Computed values

- AlB2-type ZrB2 (space group P6/mmm), +6.75% shear strain between [11-20] and [1-100]: HSE12+SOC calculated band gap 0.00 eV